DFT results

HSE06 predicts that tetragonal Mg₃TaAu₄ (P4/mmm) has a bulk modulus of 108 GPa.